Computed values

- TiTaO4 (space group P21/c): r2SCAN+U hole mass (along c) 4.7 m_e, hole mass (along b) 5.3 m_e